hydroxylated α-Al2O3(0001), with 5.1 terminal OH and 5.1 bridging OH per nm², F atom (bonded to Al of the surface; accepting an H bond from O) of reacted HF (split into F (on Al) and H2O (with OH from the slab, with no bond to the surface)), coverage 0.73 per nm²; HSE06 ΔSCF on r2SCAN+rVV10 geometries (remark: its lab check passed, but had no case like this; other products may be lower); core-level F 1s binding energy (from the vacuum level of the adsorbate-free surface, calibrated to one measured line): 690.98 eV
MnP-type NiSi with Ru substituted on Ni sites at the (011) twin boundary, 1 solute atom per 0.66 nm²; GGA-PBEsol (remark: not checked against measurements); segregation energy from a substitutional site in bulk NiSi (negative if bound) (most stable site): -0.08 eV
amorphous InGaZnO_x (In/Ga/Zn molar ratio 10/1/1), In atom (neighbours O at 2.09, 2.10, 2.14, 2.17 and 2.49 Å; nearest metal Zn at 3.22 Å; 1.8 Å from the defect) at an O vacancy (charge +2; the missing O was bonded to 3 In; nearest metals In at 1.8 Å, In at 2.4 Å, In at 2.5 Å, In at 3.2 Å and In at 3.3 Å); LAK ΔSCF on r2SCAN geometries (remark: not checked against measurements; a learned potential made the glass; without the cell's charged background, about 0.2 eV higher per unit of positive charge); core-level In 3d binding-energy shift (relative to its element's mean in the defect-free film): 0.67 eV
NH2NH* on Rh(211) with C5H5 preadsorbed at 1.7 nm⁻², periodic surface cell of 1.78 square nanometres; optB88-vdW//rev-vdW-DF2 (remark: the same calculation in rev-vdW-DF2 missed its lab check on clean surfaces; the search may have missed a lower arrangement of the layer); formation energy (against NH3(g) and H2(g)): 0.51 eV
single Sn adatom at an A step (with a square microfacet) of Cu(111); transition-state theory on RPBE with r2SCAN+rVV10's prefactor (remark: the same calculation in r2SCAN+rVV10 missed its lab check on barriers); rate per path of descending the step by a hop (25 °C): 22000 s⁻¹; rate per path of descending the step by a hop (100 °C): 790000 s⁻¹; rate per path of descending the step by a hop (250 °C): 4.6e+07 s⁻¹; rate per path of descending the step by a hop (400 °C): 4.4e+08 s⁻¹
first intermediate in the aqueous cleavage of the Si-O bond of SiF3-OSi(OH)3 (a cluster model of SiO2) by F⁻, 1 further explicit water, etchant at 1 mol/L, associative path; at this point: adduct; ωB97M-V/SMD//B3LYP-D4; Si-O Wiberg bond order (bond to the leaving group): 0.68; intrinsic atomic orbital charge on the central Si: 2.06 e; intrinsic atomic orbital charge on the leaving O: -1.03 e
silica (P41212), α-cristobalite, shear on (011) along [100], other stresses relaxed; RPBE; true shear stress (at 42% shear strain): 13.8 GPa
zirconium silicate (I41/amd), V_O–P_Si complex, charge 0, spin 1/2, about Cs symmetry, nucleus: Si with 4 O at 1.62 to 1.63 Å, 7.3 Å from the atom with the most spin; HSE (remark: the isotropic part lacks core polarization); isotropic ²⁹Si hyperfine coupling a: -7.07 MHz; axial ²⁹Si hyperfine coupling b (A∥ = a + 2b): -0.45 MHz
rhombohedral lanthanum aluminate (R-3c), bismuth atom occupying an aluminum lattice site, net spin 0 μB at charge +2 and 1 μB at charge +1; HSE (remark: one charge is never the lowest (negative U); such values missed their lab check); relaxation energy (charge +2, from the geometry of charge +1): 1.28 eV; Huang Rhys factor (charge +2, from the geometry of charge +1): 19; effective phonon energy (charge +2, along the +2/+1 configuration coordinate): 63 meV; relaxation energy (charge +1, from the geometry of charge +2): 1.42 eV; Huang Rhys factor (charge +1, from the geometry of charge +2): 22; effective phonon energy (charge +1, along the +2/+1 configuration coordinate): 62 meV
near-interface N dangling bond with mixed back bonds (two Si, one Ga) for Si3N4 on polar-oriented Al0.25Ga0.75N, 1.4 Å into the amorphous Si3N4 from interface 1, the metal face, (0001), of Al0.25Ga0.75N against Si3N4, total charge 0, reaction: N-H → bare N + H on a nearby anion; HISS (remark: one path at one site in one model; a route with other bond changes is lower; not checked against measurements); forward barrier: 1.50 eV; reverse barrier: 0.49 eV
La/H co-doped HfO2 (antipolar o-phase, Pbca, 6.25% La on cation sites, 3.12% H on anion sites), fully relaxed, single Hf30La2O62H2 SQS; r²SCAN (remark: not checked against measurements); shortest edge of the pseudocubic cell: 5.040 Å; middle edge of the pseudocubic cell: 5.100 Å; longest edge of the pseudocubic cell: 5.253 Å
rhodium aluminide (Pm-3m), [111] tensile deformation with full transverse and shear relaxation; GGA-PBEsol (remark: past the first instability in r2SCAN); true tensile stress (at 17.5% tensile strain): 21.8 GPa; true tensile stress (at 20% tensile strain): 22.2 GPa; true tensile stress (at 22.5% tensile strain): 22.4 GPa; true tensile stress (at 25% tensile strain): 22.4 GPa; true tensile stress (at 27.5% tensile strain): 22.3 GPa; true tensile stress (at 30% tensile strain): 21.9 GPa
Ge(100)-(2×1), with one H on each dimer atom, Si atom (in Cl3Si; bonded to 3 Cl, and to Ge of the surface) of the adsorbed product of the step Ge-H* + SiCl4 → Ge-SiCl3* + HCl, coverage 0.78 per nm²; PBEsol ΔSCF on r2SCAN+rVV10 geometries (remark: not checked against measurements; the product may have lower forms); core-level Si 2p3/2 binding-energy shift (relative to Si bonded to 4 Cl in gaseous SiCl4): -3.19 eV
bare (0001)-oriented Ru, band of the up-and-down vibration of H bonded to three Ru (one mode per cell) at the reacting site before the step Br* + H* → HBr (earlier: HBr dissociates at a bond to H), slab model with a cell area of 1.0 nm²; GGA-PBEsol (remark: not checked against measurements); infrared intensity (per cell, field normal to the surface): 0.1 km/mol
otherwise clean Si(001)-2×1, with its top layer of Ge, band of the symmetric Ge-Si stretch of SiH2 bonded to two Ge (one mode per cell) at the reacting site before the step SiH2* → SiH* + H* (bridging neighbouring atoms of two dimers in one row (Ge and Ge)), 2.4 nm² cell; rev-vdW-DF2 (remark: less sure, as it couples to atoms that were held); harmonic wavenumber: 298 cm-1
zinc-blende ZnSe (F-43m), Pb_Zn, net spin moment: 1 μB for charge +1, 0 μB for charge 0; HISS (remark: such values missed their lab check); emission width at 0 K (electron capture at charge +1): 0.22 eV; emission width at 0 K (hole capture at charge 0): 0.19 eV
tetragonal germania, Rh_Ge, chemical potentials referenced to the elemental phases; rev-vdW-DF2 with HSE06 band edges (remark: not checked against measurements); formation energy with Fermi level in mid gap: 3.12 eV; most stable charge with Fermi level in mid gap: 0.00 e
hydroxylated monoclinic HfO2(-111), with 2.3 terminal OH and 2.3 bridging OH per nm², Co atom (bonded to 5 C and Co; one of 2 alike) of intact adsorbed dicobalt hexacarbonyl tert-butylacetylene, coverage 0.76 per nm²; r2SCAN on r2SCAN+rVV10 geometries (remark: less sure, as electrons probably drifted into a level that the hole pulls down); Bader charge of Co (with the core hole, counting its charge): 0.40 e; adsorbate's gain of Bader electrons with the core hole (which overstates the charge transfer): 0.15
Co diffusion along the coincidence interface of Cu(111) with N-terminated wurtzite AlN(000-1), matched at 13:9 surface cells, rotated by 13.9°, AlN strained by -2.2% and -2.2%; r²SCAN (remark: this method missed its lab check; an idealized interface; may depend on the cell's width; the cell's two interfaces act on each other across the thin layer); activation energy including any defect formation (along [-101]): 0.87 eV; activation energy including any defect formation (along [1-21]): 0.87 eV; activation energy in the easiest direction minus the bulk's: -1.11 eV; activation energy in the easiest direction minus the bulk's, plus the segregation energy: -1.38 eV
Ni_4 on clean TiC(100), most stable flat-lying geometry; r2SCAN+rVV10; shortest Ni-Ni distance within the cluster: 2.31 Å; shortest distance to a surface C atom: 1.83 Å; net Bader charge on the cluster: 0.10 e; net Hirshfeld spin moment on the cluster: 2.8 μB; adhesion energy against the free cluster frozen in this shape (positive if bound): 8.79 eV
a Ga dangling bond (backed by three N) near the interface of HfO2 on GaN(0001), 0.7 Å into the GaN from interface 1, the Ga face, (0001), of GaN against HfO2, total charge 0, reaction: Ga• + NH3 → Ga-NH2 + H; LC-ωPBE (remark: one path at one site in one model; the released atom ends up bonded, not free; the path may cross electronic states; an end point may not be fully relaxed; may include a change elsewhere in the stack; more than one step, with one saddle converged; not checked against measurements); energy of the transition state relative to the neutral dangling bond alone and NH3 in the gas: 0.95 eV
MoNBr2_ads + H_ads → MoNBr_ads + HBr_ads on Mo2N(001) (β phase, Mo/N-terminated); harmonic transition-state theory on RPBE//rev-vdW-DF2 (remark: no saddle, and the path may rise further); log10 of the forward rate constant in s⁻¹ (200 °C, per site at unit coverages): -11.0; log10 of the forward rate constant in s⁻¹ (300 °C, per site at unit coverages): -6.7; log10 of the forward rate constant in s⁻¹ (400 °C, per site at unit coverages): -3.6; log10 of the backward rate constant in s⁻¹ (300 °C, per site at unit coverages): 7.2
amorphous InGaZnO_x (In/Ga/Zn molar ratio 2/3/1), O atom (bonded to 2 In and 1 Zn; 2.86 Å from the defect) at an O vacancy holding one H (charge -1; as H on metal; the missing O was bonded to 3 In; nearest metals In at 1.8 Å, In at 2.3 Å, In at 2.5 Å, Zn at 2.9 Å and Ga at 3.0 Å); r²SCAN (remark: not checked against measurements; a learned potential made the glass; metals trap two of the electrons, and in HSE06 such forms are almost never as stable as charge +1; without the cell's charged background, about 0.2 eV higher per unit of positive charge; with the core hole its sign may differ); initial-state O 1s binding-energy shift (relative to its element's mean in the defect-free film): -0.07 eV; initial-state O 1s binding-energy shift (relative to the same atom without the defect): 0.35 eV
the reaction AlCl2* + CuCl* → AlCl3* + Cu* on Al/Cu-terminated η2-CuAl(001) (axes b < c < a); optB88-vdW//rev-vdW-DF2 (remark: the same calculation in rev-vdW-DF2 missed its lab check; the saddle is only one stage's, and another may be higher; DFT didn't follow the whole path); activation barrier from the separately adsorbed reactants: 0.19 eV